Simulation summary

r²SCAN+rVV10 predicts that a freestanding (100)-oriented film of GeO2 in the α-PbO2 structure (Pbcn, 2 cation layers thick) (Miller indices referred to a 4.3 × 5.3 × 4.8 Å cell, clean surface) (remark: not checked against measurements; the film left that phase as it relaxed, and what it became depends on the search; the k-mesh can miss a band edge) has an ionization energy averaged over both surfaces of 8.48 eV, an electron affinity E_vac − EC (avg. of both sides) of 5.74 eV and a calculated bandgap energy (counting any surface states) of 2.7 eV. one-shot HSE06 on r²SCAN+rVV10 orbitals and geometries predicts that a free-standing (111) film of 6 cation layers cut from polar orthorhombic (Pca21) ZrO2 (polar axis c, with 1 × (OH⁻ added on the positive face and H⁺ added on the negative face) per 46 Å² cell) (remark: not checked against measurements; sensitive to the arrangement of H; the k-mesh can miss a band edge) has an IE (positive polar face) of 7.30 eV, an IP on the negative side of the polarization of 6.86 eV, a χ (P⁺ surface) of 1.99 eV, an EA (negative polar face) of 1.55 eV and a calculated bandgap energy (counting any surface states) of 5.3 eV. one-shot HSE06 on r²SCAN+rVV10 orbitals and geometries predicts that an unsupported 6-cation-layer HfO2 (001) slab cleaved from the monoclinic P21/c phase (2×1 cell, bare, 2 Sc_Hf + 1 V_O per 53 Å² cell, dopants in the second cation layer) (remark: not checked against measurements; the k-mesh can miss a band edge) has an ionisation potential of the dopant-side surface of 7.75 eV, an ionization potential on the side away from the dopants of 8.17 eV, an EEA at the dopant-side face of 2.89 eV, an E_vac − E_CBM at the far surface of 3.31 eV and a calculated bandgap energy (counting any surface states) of 4.9 eV. one-shot HSE06 on r²SCAN+rVV10 orbitals and geometries gives an unsupported (001) nanosheet comprising 6 cationic layers of orthorhombic Pca21-Hf0.5Zr0.5O2 (polar along c, alternating Hf/Zr cation planes, 26 Å² surface cell with 4 H2O added per face, faces named after the polarization direction as cut) (remark: not checked against measurements; the film left that phase as it relaxed, and what it became depends on the search; some molecules are loosely bound and turn easily; sensitive to the arrangement of H; the k-mesh can miss a band edge) an IP on the negative side of the polarization of 7.50 eV and an EA (negative polar face) of 2.52 eV. r²SCAN+rVV10 gives a free-standing brookite TiO2 nanosheet with (111) faces and 4 cation layers (indexed in a 9.2 × 5.4 × 5.1 Å basis, double-sided H2O adsorption, 4 per side per 74 Å² cell) (remark: the same calculation in HSE06 missed its lab check; sensitive to the arrangement of H; the k-mesh can miss a band edge) a bulk-referenced ionization potential (average of the two surfaces) of 6.69 eV. r²SCAN+rVV10 gives an unsupported (010) nanosheet comprising 6 cationic layers of orthorhombic Pca21-ZrO2 (polar axis: c, supercell: 2×1 (54 Å²), surfaces: bare, defects per supercell: 1 Sr_Zr + 1 V_O, dopant position: outermost cation layer) (remark: not checked against measurements; the k-mesh can miss a band edge) an ionisation potential of the dopant-side surface of 6.60 eV, an ionization potential on the side away from the dopants of 8.00 eV, an EEA at the dopant-side face of 2.58 eV, an E_vac − E_CBM at the far surface of 3.98 eV and a calculated bandgap energy (counting any surface states) of 4.0 eV. one-shot HSE06 on r²SCAN+rVV10 orbitals and geometries gives a free-standing (001) film of 2 cation layers cut from polar orthorhombic (Pca21) HfO2 (polar axis c, with 2 H2O taken up on each face per 26 Å² cell) (remark: this method missed its lab check; it may have no barrier to the lower form; sensitive to the arrangement of H; only metastable; the k-mesh can miss a band edge) an ionisation potential from the bulk valence band maximum at the positively polarised face of 6.24 eV and a bulk-based ionization potential (IP) of the negative polar face of 6.63 eV. r²SCAN+rVV10 gives a free-standing (-201) film of 6 cation layers cut from β (C2/m) Ga2O3 (indexed on a 12.2 × 3.0 × 5.8 Å cell, 2×1 cell, with 2 × (O added as a peroxide) on each face per 45 Å² cell) (remark: not checked against measurements; the k-mesh can miss a band edge) an ionization energy averaged over both surfaces of 7.28 eV, an electron affinity E_vac − EC (avg. of both sides) of 6.75 eV and a calculated bandgap energy (counting any surface states) of 0.5 eV. one-shot HSE06 on r²SCAN+rVV10 orbitals and geometries predicts that a free-standing (110) film of 6 cation layers cut from rutile (P42/mnm) SnO2 (2×1 cell, bare, doped with 1 Ge for Sn per 43 Å² cell, dopants in the outermost cation layer) (remark: not checked against measurements; the k-mesh can miss a band edge) has an ionisation potential of the dopant-side surface of 8.62 eV, an ionization potential on the side away from the dopants of 8.41 eV, an EEA at the dopant-side face of 6.58 eV, an E_vac − E_CBM at the far surface of 6.36 eV and a calculated bandgap energy (counting any surface states) of 2.0 eV. one-shot HSE06 on r²SCAN+rVV10 orbitals and geometries gives an unsupported (110) slab of rutile SnO2 (space group P42/mnm) containing 6 cation layers (adsorbate-free (2 × 1) surface unit cell) (remark: not checked against measurements; the k-mesh can miss a band edge) an ionization energy averaged over both surfaces of 8.65 eV, an electron affinity E_vac − EC (avg. of both sides) of 6.25 eV and a calculated bandgap energy (counting any surface states) of 2.4 eV. one-shot HSE06 on r²SCAN+rVV10 orbitals and geometries gives a free-standing (111) film of 6 cation layers cut from polar orthorhombic (Pca21) Hf0.5Zr0.5O2 (polar axis c, Hf and Zr in alternate planes, with 1 × (OH⁻ added on the positive face and H⁺ added on the negative face), doped with 2 Gd for Hf and 1 O vacancy per 45 Å² cell, dopants in the outermost cation layer at the polarization's positive face) (remark: not checked against measurements; includes a lasting rearrangement of the host; sensitive to the arrangement of H; the k-mesh can miss a band edge; 4f levels left out) an IE (positive polar face) of 6.77 eV, an IP on the negative side of the polarization of 7.03 eV, a χ (P⁺ surface) of 1.15 eV, an EA (negative polar face) of 1.41 eV and a calculated bandgap energy (counting any surface states) of 5.6 eV. r²SCAN+rVV10 predicts that an unsupported (111) nanosheet comprising 6 cationic layers of orthorhombic Pca21-ZrO2 (polar axis c, with 1 × (OH⁻ added on the positive face and H⁺ added on the negative face), doped with 1 Ti for Zr per 46 Å² cell, dopants in the outermost cation layer at the polarization's negative face) (remark: not checked against measurements; sensitive to the arrangement of H; the k-mesh can miss a band edge) has an IE (positive polar face) of 6.53 eV, an IP on the negative side of the polarization of 6.20 eV, a χ (P⁺ surface) of 3.33 eV, an EA (negative polar face) of 3.01 eV and a calculated bandgap energy (counting any surface states) of 3.2 eV.